Calculated properties

Pt2Ge3 in Pnma, (100) surface, 8.2 Å film by optB88-vdW => computed VBM–CBM gap 0.0 eV
Ga$_{4}$AlP$_{5}$ in R3m, No. 160 by LDA => computed VBM–CBM gap 1.4 eV
corundum-type gallia by PBEsol => computed VBM–CBM gap 2.7 eV [observed: band gap = 5.1 eV (α, corundum)]
V$_{2}$MnCoSb$_{2}$ in R3m, No. 160 by HSE06 => computed VBM–CBM gap 1.1 eV
disilver carbonate (Ag$_{2}$CO$_{3}$) in P2$_{1}$/m, No. 11 by PBE+D3 => computed VBM–CBM gap 0.5 eV [observed: band gap = 2.5 eV (monoclinic)]
Ga3Al2As5 in Imm2, (100) surface, 4.1 Å film by HSE06@PBE => computed VBM–CBM gap 2.4 eV [observed: Al0.40Ga0.60As (alloy, F-43m): band gap = 1.92 eV (film, 296 K, band-edge photoluminescence peak energy, composition by AES)]
NaSrAs in P$\bar{6}$2m, No. 189, (10$\bar{1}$0) slab, thickness t = 20.2 Å by PBE0@PBE => computed VBM–CBM gap 1.7 eV
CaCo2As2, (101) film, about 11 Å thick (on the ordered crystal's own axes), with P for the outermost As by rVV10 => computed VBM–CBM gap 0.0 eV